amorphous InGaZnO4 surface with OH at an areal density of 6.9 nm⁻², surface Zn atom (bonded to 4 O; 2.6 Å below the adsorbate-free surface's top heavy atom) beside the adsorbed product of the step O-GaEt2* + H2O → O-GaEt(OH)* + C2H6 (earlier: GaEt3 binds at O-H and loses Et as C2H6), at a coverage of 0.86/nm² | r2SCAN+rVV10 (remark: one small patch, and a learned potential made the glass; the surface is metastable, as it has a lower form; the product may have lower forms) | shortest bond length Zn-O 1.90 Å | longest bond length Zn-O 2.01 Å
hydroxylated wurtzite ZnO(0001) surface with 5.6 OH per nm² in bridge sites, surface Zn atom (bonded to 4 O; 1.2 Å below the adsorbate-free surface's top heavy atom; one of 2 alike) beside the adsorbed product of the step O-H* + O-InMe2* → (O)2InMe* + CH4 (earlier: InMe3 binds at O-H and loses Me as CH4), at a coverage of 0.92/nm² | r2SCAN+rVV10 (remark: the slab has an unscreened polarization field; the product may have lower forms) | shortest bond length Zn-O 1.98 Å | longest bond length Zn-O 2.09 Å